La2Cu4AlSn3 (#115), neutral vacancy on the Cu sublattice (V_Cu) (site 2 of 3), supercell of 30 atoms / optB88-vdW / N(E) within ~0.4 eV of EF: 0.448 states/eV per atom
Sr2IrGa2 (#12) / mBEEF / N(E) within ~0.4 eV of EF: 0.647 states/eV per atom
Cr2C (#140) / r²SCAN / N(E) within ~0.4 eV of EF: 0.817 states/eV per atom
Pd5Zn6 (#12), Pt-for-Pd substitution (Pt_Pd) (site 3 of 3), 1 of 15 replaced / HSE06 / N(E) within ~0.4 eV of EF: 0.238 states/eV per atom
MgYIr4 (#216), neutral Mg-on-Ir antisite (Mg_Ir), supercell of 24 atoms / r²SCAN / N(E) within ~0.4 eV of EF: 0.643 states/eV per atom
Ti2MnPt2CuAl2 (#115) / PBEsol / N(E) within ~0.4 eV of EF: 0.587 states/eV per atom
ZrTiTe4 (P2/m), Ge substituting for Te (next to 1 Ti and 2 Zr), 1 in 16 / LDA / N(E) within ~0.4 eV of EF: 0.470 states/eV per atom
BaBi4O6Br2 (I4/mmm) / LDA (remark: doubtful) / N(E) within ~0.4 eV of EF: 0.184 states/eV per atom
TiWN2 (#156), neutral vacancy on the N sublattice (V_N) (next to 4 Ti), supercell of 32 atoms / PBEsol / N(E) within ~0.4 eV of EF: 0.592 states/eV per atom
Mn5Si3-type Zr5Si3 (P63/mcm), Li substituting for Si, 1 in 12 / HSE06 / N(E) within ~0.4 eV of EF: 0.429 states/eV per atom
AgCuAl3 (#107) / PBEsol (remark: doubtful) / N(E) within ~0.4 eV of EF: 0.331 states/eV per atom
Ag2Sn (#12) / HSEsol / N(E) within ~0.4 eV of EF: 0.287 states/eV per atom
NbWS4 (#160), neutral W-on-Nb antisite (W_Nb) (site 2 of 2), supercell of 36 atoms / HSEsol+SOC / N(E) within ~0.4 eV of EF: 0.271 states/eV per atom
Ge2BiInTe5 (#156), Zn-for-In substitution (Zn_In), 1 of 4 replaced / HSE06 / N(E) within ~0.4 eV of EF: 0.141 states/eV per atom
Ti4TaNb3C8 (#12), neutral vacancy on the Ti sublattice (V_Ti) (site 1 of 2), supercell of 48 atoms / r2SCAN-L / N(E) within ~0.4 eV of EF: 0.278 states/eV per atom
TiCu2Ga (#225), Zn-for-Cu substitution (Zn_Cu), 1 of 16 replaced / mBEEF / N(E) within ~0.4 eV of EF: 0.411 states/eV per atom
ZrTi2Ni4Si4 (#71) / BEEF-vdW / N(E) within ~0.4 eV of EF: 0.532 states/eV per atom
Pt2Si (I4/mmm), Co substituting for Pt, 1 in 16 / WC (remark: doubtful: the cell's symmetry or starting geometry may have kept it from a lower structure) / N(E) within ~0.4 eV of EF: 0.422 states/eV per atom
MnPd6In (P4/mmm), neutral Pd-on-In antisite, 32-atom cell / vdW-DF / N(E) within ~0.4 eV of EF: 0.897 states/eV per atom / DOS spin polarization near EF: -2.45 % / total spin moment ms of the cell: 18.39 Bohr magnetons / maximum local spin moment: 4.068 Bohr magnetons
Ba3Cu3Si2 (R-3m), neutral Ba-on-Cu antisite, 32-atom cell / vdW-DF-cx / N(E) within ~0.4 eV of EF: 0.501 states/eV per atom
RuCo2CuAl4 (P4/mmm), neutral Co vacancy (site 1 of 2), 32-atom cell / r²SCAN / N(E) within ~0.4 eV of EF: 0.299 states/eV per atom
CaCo4In6 (#121) / vdW-DF-C09 / N(E) within ~0.4 eV of EF: 0.962 states/eV per atom / DOS spin polarization near EF: -41.79 % / maximum local spin moment: 0.966 Bohr magnetons
Pt2Pd4GeSi2 (#1), neutral vacancy on the Si sublattice (V_Si) (site 2 of 2), supercell of 27 atoms / r²SCAN / N(E) within ~0.4 eV of EF: 0.330 states/eV per atom
MoNiAs (#189), Pb-for-As substitution (Pb_As) (3-fold site), 1 of 9 replaced / r2SCAN+SOC / N(E) within ~0.4 eV of EF: 0.694 states/eV per atom
TiMo6Al (#12), neutral O at an interstitial site (O_i), supercell of 24 atoms / r²SCAN / N(E) within ~0.4 eV of EF: 0.613 states/eV per atom
Pd7SnP2 (#69), Zn-for-Pd substitution (Zn_Pd) (12-fold site), 1 of 21 replaced / optPBE-vdW / N(E) within ~0.4 eV of EF: 0.507 states/eV per atom
YbNi2Si2 (#139), Co-for-Ni substitution (Co_Ni), 1 of 10 replaced / HSE12 (remark: doubtful) / N(E) within ~0.4 eV of EF: 0.431 states/eV per atom
Au4Ag7 (#187) / optB86b-vdW / N(E) within ~0.4 eV of EF: 0.288 states/eV per atom
PtCoO2 (R-3m), V substituting for Pt, 1 in 7 / optB88-vdW / N(E) within ~0.4 eV of EF: 0.321 states/eV per atom / DOS spin polarization near EF: 34.26 % / total spin moment ms of the cell: 2.221 Bohr magnetons / maximum local spin moment: 1.788 Bohr magnetons
Pt3Bi2Se2 (#199) / optB88-vdW / N(E) within ~0.4 eV of EF: 0.263 states/eV per atom
Ba2Au6Ge3 (#157), neutral Au interstitial (Au_i), supercell of 33 atoms / PBEsol / N(E) within ~0.4 eV of EF: 0.371 states/eV per atom
Zr2B (#166) / BEEF-vdW / N(E) within ~0.4 eV of EF: 0.699 states/eV per atom